DFT results

Task: estimate the GGA-PBEsol result for the neutral point defect Hf_Zr (site 1 of 5) in Hf1 N7 Nb1 Zr5 (space group R3m, #160) (periodic cell with 42 atoms).
Answer: mean density of states in a window of roughly ±0.4 eV centred on EF 0.329 states/eV per atom

Task: estimate the r2SCAN meta-GGA result for As1 In2 P1 (space group P3m1, #156).
Answer: mean density of states in a window of roughly ±0.4 eV centred on EF 0.346 states/eV per atom

Task: estimate the HLE17 result for Nb2 S8 Sn1 Zr1 (space group P3m1, #156).
Answer: mean density of states in a window of roughly ±0.4 eV centred on EF 0.385 states/eV per atom

Q: What does HSE06 hybrid DFT give for Pd substituting for Co in CoNi2Cu2 (space group P-3m1) (1 in 7) (remark: doubtful: the cell isn't fully relaxed)?
A: The mean density of states in a window of roughly ±0.4 eV centred on EF is 0.289 states/eV per atom, the DOS spin polarization near EF is -16.94 %, the net spin magnetization integrated over the cell is 26.7 μ_B and the largest on-site spin moment is 2.298 μ_B.

Q: What does r2SCAN+rVV10 give for Mo2 S16 Ti1 W4 Zr1 (space group Amm2, #38)?
A: The mean density of states in a window of roughly ±0.4 eV centred on EF is 0.247 states/eV per atom and the formation energy referenced to the Pmm2 phases of W2TiMoS8 and W2ZrMoS8 is 0.707 meV/atom.

Q: What does GGA-PBEsol give for Al1 As2 In3 N2 (space group Pm, #6)?
A: The mean density of states in a window of roughly ±0.4 eV centred on EF is 0.125 states/eV per atom.

Q: What does r2SCAN meta-GGA give for a neutral Ca-on-Pd antisite in CaPd2O4 (space group I41/a) (28-atom cell)?
A: The mean density of states in a window of roughly ±0.4 eV centred on EF is 0.805 states/eV per atom.

Task: estimate the v2-sregTM result for substitutional vanadium on the germanium site in Ge1 Hf2 (space group I4/mcm, #140) (1-in-8 replacement).
Answer: mean density of states in a window of roughly ±0.4 eV centred on EF 0.709 states/eV per atom

Q: What does r2SCAN meta-GGA give for the neutral point defect V_Ni (next to 4 Co, 4 Fe and 4 Pt) in Co1 Fe3 Ni2 Pt2 (space group Pmmm, #47) (periodic cell with 32 atoms)?
A: The mean density of states in a window of roughly ±0.4 eV centred on EF is 0.600 states/eV per atom, the DOS spin polarization near EF is -57.80 %, the net spin magnetization integrated over the cell is 52.78 μ_B and the largest on-site spin moment is 3.244 μ_B.

Q: What does DFT-LDA give for Cd substituting for Pt in 1T-PtSe2 (space group P-3m1) (1 in 9)?
A: The mean density of states in a window of roughly ±0.4 eV centred on EF is 0.281 states/eV per atom.

Q: What does r2SCAN+SOC give for a neutral B vacancy (8-fold site) in ScRh3B4 (space group P63/m) (32-atom cell)?
A: The mean density of states in a window of roughly ±0.4 eV centred on EF is 0.262 states/eV per atom.

Task: estimate the DFT-LDA result for Y substituting for Ca in CaAg2 (space group Imma) (1 in 8).
Answer: mean density of states in a window of roughly ±0.4 eV centred on EF 0.458 states/eV per atom

Task: estimate the r2SCAN+D3(BJ)-ATM+SOC result for the point defect As_Se (site 1 of 7) in Mo3 Se7 Ta1 Te1 (space group P1, #1) (1-in-14 replacement).
Answer: mean density of states in a window of roughly ±0.4 eV centred on EF 0.425 states/eV per atom

Task: estimate the rVV10 result for Au1 Cu2 Ga1 Sc4 (space group R-3m, #166).
Answer: mean density of states in a window of roughly ±0.4 eV centred on EF 0.816 states/eV per atom

Q: What does GGA-PBEsol give for a neutral Sr vacancy in SrPd3Si (space group P4/nmm) (40-atom cell)?
A: The mean density of states in a window of roughly ±0.4 eV centred on EF is 0.407 states/eV per atom.

Q: What does HSE06 hybrid DFT give for Zn substituting for Cu in Ba2RhCu2 (space group R-3m) (1 in 14)?
A: The mean density of states in a window of roughly ±0.4 eV centred on EF is 0.612 states/eV per atom.